Computed values

At the transition-state theory on HSE06-D3(BJ)//r2SCAN+rVV10 level, the reaction O-H* + Zr(NMe2)4 → O-Zr(NMe2)3* + HNMe2 (first ligand exchange) on chlorinated α-Al<sub>2</sub>O<sub>3</sub>(0001), with 5.1 terminal Cl and 5.1 bridging OH per nm² (surface supercell of 1.37 nm²) (remark: r2SCAN+rVV10 missed its lab check on barriers; a higher saddle may lie on the way; a lower path may exist) shows a log10 of the rate constant in s⁻¹ from an intermediate at 100 °C of -35.9, a log10 of the rate constant in s⁻¹ from an intermediate at 200 °C of -25.6, a log10 of the rate constant in s⁻¹ from an intermediate at 300 °C of -18.8 and a log10 of the rate constant in s⁻¹ from an intermediate at 400 °C of -14.1. At the transition-state theory on HSE06-D3(BJ)//r2SCAN+rVV10 level, the reaction SiH3Cl(g) → SiH2Cl* + H* (dissociative adsorption) at neighbouring atoms of two dimers in one row (bare Ge and bare Ge) on clean Si(001)-(2×1) (surface supercell of 2.36 nm²) (remark: r2SCAN+rVV10 missed its lab check on barriers; a state with two lone dangling bonds may have a lower, spin-polarized form) shows a log10(k/s⁻¹) from the adsorbed state at 800 °C of 8.3 and a log10(k/s⁻¹) from the adsorbed state at 1000 °C of 8.8. At the transition-state theory on RPBE//r2SCAN+rVV10 level, the reaction AsH2C(CH3)3(g) + CH3* → AsHC(CH3)3* + CH4(g) (exchange with a surface group; the molecule's H atom bonds to the surface group's C atom, and the rest of the molecule stays on the surface) at a surface Al atom on otherwise clean AlSb(110) (a neighbouring Sb bears H, 1.61 nm² cell) (remark: not checked against measurements) shows a log10(k/s⁻¹) from the adsorbed state at 400 °C of 3.4, a log10(k/s⁻¹) from the adsorbed state at 550 °C of 5.1 and a log10(k/s⁻¹) from the adsorbed state at 700 °C of 6.2. At the transition-state theory on r2SCAN+rVV10 level, the reaction Ge-H* + SiCl4 → Ge-Cl* + SiHCl3 (ligand's swap with surface hydrogen) on H-terminated Ge(100)-(2×1) with one H per dimer atom (surface supercell of 1.28 nm²) (remark: not checked against measurements) shows a log10(k/s⁻¹) from the adsorbed state at 300 °C of -0.9 and a log10(k/s⁻¹) from the adsorbed state at 400 °C of 1.0. At the transition-state theory on HSE06-D3(BJ)//r2SCAN+rVV10 level, the reaction O-SiCl3* + N2H4 → O-SiCl2(NHNH2)* + HCl (co-reactant's ligand exchange; following O-H* + SiCl4 → O-SiCl3* + HCl; the grafted Si is bonded to one O of the surface) on α-cristobalite SiO<sub>2</sub>(101) surface with 4.9 single silanol groups/nm² (simulation cell of area 1.63 nm²) (remark: r2SCAN+rVV10 missed its lab check on barriers; a lower path may exist; the products lie above the transition state) shows a log10(k/s⁻¹) from the adsorbed state at 400 °C of 7.9. According to transition-state theory on r2SCAN+rVV10, the etch step *PdBr + *Br → PdBr2(g) (the Pd is an adatom, and takes Br from the terrace) on Pd(111) with a terrace Br coverage of 3.8 nm⁻² (cell area 1.05 nm²) (remark: not checked against measurements; r2SCAN+rVV10's magnetism here may be an artefact; the products lie above the transition state; the saddle may be that of another motion) has a log10 of the rate constant for crossing the barrier (in s⁻¹) at 25 °C of 11.6, a log10 of the rate constant for crossing the barrier (in s⁻¹) at 250 °C of 11.8 and a log10 of the rate constant for crossing the barrier (in s⁻¹) at 600 °C of 12.0. At the transition-state theory on rev-vdW-DF2//r2SCAN+rVV10 level, the etch step (*N)3Si(OH) + H2O(g) + H2O(g) → (*N)2Si(OH)2 + *NH + H2O(g) (H2O breaking the Si-N back bond, with a second H2O as the proton's relay) on amorphous Si<sub>3</sub>N<sub>4</sub> functionalized with NH<sub>2</sub> (4.3/nm²) and NH (4.3/nm²) (at the silicon atom that originally has one 1.65 Å Si-O bond and 1.73, 1.78 and 1.79 Å Si-N bonds, losing the 1.78 Å bond, 1.16 nm² per cell) (remark: r2SCAN+rVV10 missed its lab check on barriers; a higher saddle may lie on the way; its edge-sharing tetrahedra may be unusually reactive; one patch of a glass that a learned potential made; one site of one small amorphous model; the surface is metastable, as it has a lower form) shows a log10(k/s⁻¹) for barrier crossing from the adsorbed state at 25 °C of -13.0, a log10(k/s⁻¹) for barrier crossing from the adsorbed state at 250 °C of -2.6 and a log10(k/s⁻¹) for barrier crossing from the adsorbed state at 600 °C of 3.0. At the transition-state theory on rev-vdW-DF2//r2SCAN+rVV10 level, the reaction O-H* + InCp → O-In* + CpH (first ligand exchange) on hydroxylated monoclinic-phase HfO<sub>2</sub>(-111) at 2.3 terminal plus 2.3 bridging OH per nm² (simulation cell of area 1.31 nm²) (remark: r2SCAN+rVV10 missed its lab check on barriers; other bonds change too) shows a log10(k/s⁻¹) from the adsorbed state at 300 °C of 8.5 and a log10(k/s⁻¹) from the adsorbed state at 400 °C of 9.2.